Calculated properties

* Ba3MgIn2 (space group P4/mmm, #123): r2SCAN meta-GGA electronic DOS at the Fermi energy 0.82 per eV per atom
* RbLaMgCl6 (space group P-31c, #163): r²SCAN+rVV10 shifted to the HSE06 gap long-wavelength refractive index 1.62, high-frequency dielectric constant 2.63, refractive index n (λ = 589 nm) 1.64, birefringence in the long-wavelength limit 0.027, refractive-index anisotropy at 589 nm 0.029, Abbe's number 47
* NaTlRaO3 (space group C2/c, #15): HSE06 hybrid DFT calculated band gap 2.2 eV
* Sc2NiGeSi (space group C2/m, #12): HSE06 hybrid DFT max. abs. magnetic moment per Sc atom (within atomic spheres) 0.19 μ_B
* Pt2AuIn (space group I4/mmm, #139): r2SCAN meta-GGA density of states at the Fermi level with spin-orbit coupling 0.27 per eV per atom
* C22H14O3 (space group P-1, #2): r²SCAN+rVV10 calculated band gap 3.0 eV
* La2NiSb4 (space group P-4m2, #115): r²SCAN+rVV10 Sb 5s orbital occupancy per atom 1.6, occupied Sb 5s band centre relative to EF -9.10 eV, Sb 5p orbital occupancy per atom 3.5, occupied Sb 5p band centre relative to EF -2.46 eV
* RbCuPtSe3 (space group P21/m, #11): r²SCAN+rVV10 volume per atom 24 Å3/atom
* MgMnTi(PO4)3 (space group Cc, #9): r²SCAN+U conduction-band density-of-states effective mass 2.6 m0, effective DOS Nc (T = 300 K) 1e+20 cm⁻³, spacing of the two lowest conduction bands in the spin channel of the CBM 0.35 eV, absolute energy difference between the majority- and minority-spin conduction band edges 1.02 eV, hole effective mass 3.2 m0, density of states effective mass of holes 2.3 m0
* Sc3Ir2PdSn3 (space group P-62m, #189): r2SCAN meta-GGA reflectivity for light of wavelength 450 nm 47 %, reflectivity for light of wavelength 550 nm 47 %, reflectivity for light of wavelength 633 nm 48 %, reflectivity for light of wavelength 650 nm 49 %
* Sc2Se3 (space group R-3c, #167): r²SCAN shifted to the HSE06 gap ordinary refractive index at 589 nm 3.27, refractive index for 589 nm light polarised parallel to the c-axis 3.46
* Sr8Sb4OF2 (space group I4/mmm): r²SCAN+rVV10 minimum Sr–O interatomic distance 2.45 Å, minimum Sr–F interatomic distance 2.47 Å, minimum Sr–Sb interatomic distance 3.31 Å, minimum Sb–F interatomic distance 3.34 Å